DFT results

compound	symmetry	method	E_f [eV/atom]
RuCu5O4	P-1, #2	r2SCAN	-0.60